{"formula": "Ba3CeRe2N8", "sg": "P-3m1", "xc": "r2SCAN meta-GGA", "conduction-band density-of-states effective mass [m_e]": 30, "conduction-band effective DOS at 300 K [cm^-3]": 4.1e+21, "splitting between the lowest and second-lowest conduction bands [eV]": 0.00, "effective mass of holes [m_e]": 1.4, "valence band DOS mass [m_e]": 3.9, "300 K effective density of valence-band states NV [cm^-3]": 1.9e+20}
{"formula": "PbPa2Se6", "sg": "P-31m", "xc": "r²SCAN+rVV10", "conduction-band density-of-states effective mass [m_e]": 25, "conduction-band effective DOS at 300 K [cm^-3]": 3.2e+21, "splitting between the lowest and second-lowest conduction bands [eV]": 0.00, "effective mass of holes [m_e]": 0.35, "valence band DOS mass [m_e]": 0.34, "300 K effective density of valence-band states NV [cm^-3]": 4.9e+18}
{"formula": "RbNaBeBr4", "sg": "P21/m", "xc": "r²SCAN+rVV10", "conduction-band density-of-states effective mass [m_e]": 0.34, "conduction-band effective DOS at 300 K [cm^-3]": 5.1e+18, "splitting between the lowest and second-lowest conduction bands [eV]": 1.31, "effective mass of holes [m_e]": 2.5, "valence band DOS mass [m_e]": 3.5, "300 K effective density of valence-band states NV [cm^-3]": 1.7e+20}
{"formula": "LiAgGa2Se4", "sg": "I-4", "xc": "r2SCAN meta-GGA", "conduction-band density-of-states effective mass [m_e]": 0.18, "conduction-band effective DOS at 300 K [cm^-3]": 2e+18, "splitting between the lowest and second-lowest conduction bands [eV]": 1.34, "effective mass of holes [m_e]": 1.1, "valence band DOS mass [m_e]": 1.4, "300 K effective density of valence-band states NV [cm^-3]": 4.1e+19}
{"formula": "Rb2Y2Te3S", "sg": "P3m1", "xc": "r²SCAN+rVV10", "conduction-band density-of-states effective mass [m_e]": 1.4, "conduction-band effective DOS at 300 K [cm^-3]": 4e+19, "splitting between the lowest and second-lowest conduction bands [eV]": 0.21, "effective mass of holes [m_e]": 0.60, "valence band DOS mass [m_e]": 1.6, "300 K effective density of valence-band states NV [cm^-3]": 5e+19}
{"formula": "alpha-triniobium octabromide", "xc": "r²SCAN+rVV10", "conduction-band density-of-states effective mass [m_e]": 7.8, "conduction-band effective DOS at 300 K [cm^-3]": 5.5e+20, "energy offset of the next same-spin conduction band [eV]": 0.20, "effective mass of holes [m_e]": 9.6, "valence band DOS mass [m_e]": 9.5, "300 K effective density of valence-band states NV [cm^-3]": 7.3e+20}
{"formula": "AcGaS3", "sg": "C2/m", "xc": "r²SCAN+rVV10", "conduction-band density-of-states effective mass [m_e]": 0.52, "conduction-band effective DOS at 300 K [cm^-3]": 9.4e+18, "splitting between the lowest and second-lowest conduction bands [eV]": 0.45, "effective mass of holes [m_e]": 1.0, "valence band DOS mass [m_e]": 1.1, "300 K effective density of valence-band states NV [cm^-3]": 2.8e+19}
{"formula": "Rb3SmY2Se6", "sg": "C2/m", "xc": "r²SCAN+rVV10", "conduction-band density-of-states effective mass [m_e]": 1.4, "conduction-band effective DOS at 300 K [cm^-3]": 4e+19, "splitting between the lowest and second-lowest conduction bands [eV]": 0.31, "effective mass of holes [m_e]": 0.76, "valence band DOS mass [m_e]": 1.5, "300 K effective density of valence-band states NV [cm^-3]": 4.4e+19}
{"formula": "CaMg30ZnO32", "sg": "P4/mmm", "xc": "r2SCAN meta-GGA", "conduction-band density-of-states effective mass [m_e]": 0.37, "conduction-band effective DOS at 300 K [cm^-3]": 5.6e+18, "splitting between the lowest and second-lowest conduction bands [eV]": 2.24, "effective mass of holes [m_e]": 2.1, "valence band DOS mass [m_e]": 5.4, "300 K effective density of valence-band states NV [cm^-3]": 3.1e+20}
{"formula": "CrO(PO4)", "sg": "Cc", "xc": "r²SCAN+U", "conduction-band density-of-states effective mass [m_e]": 18, "conduction-band effective DOS at 300 K [cm^-3]": 1.9e+21, "energy offset of the next same-spin conduction band [eV]": 0.00, "effective mass of holes [m_e]": 4.5, "valence band DOS mass [m_e]": 4.3, "300 K effective density of valence-band states NV [cm^-3]": 2.2e+20}
{"formula": "triamminetrichlororhodium(III) (Rh(NH3)3Cl3)", "sg": "P21/m", "xc": "r²SCAN+rVV10", "conduction-band density-of-states effective mass [m_e]": 7.9, "conduction-band effective DOS at 300 K [cm^-3]": 5.6e+20, "splitting between the lowest and second-lowest conduction bands [eV]": 0.00, "effective mass of holes [m_e]": 5.0, "valence band DOS mass [m_e]": 6.8, "300 K effective density of valence-band states NV [cm^-3]": 4.5e+20}
{"formula": "ytterbium selenite fluoride (Yb(SeO3)F)", "sg": "P21/c", "xc": "r2SCAN meta-GGA", "conduction-band density-of-states effective mass [m_e]": 18, "conduction-band effective DOS at 300 K [cm^-3]": 2e+21, "energy offset of the next same-spin conduction band [eV]": 0.00, "E_CBM(opposite spin) − E_CBM [eV]": 4.17, "effective mass of holes [m_e]": 3.0, "valence band DOS mass [m_e]": 2.8}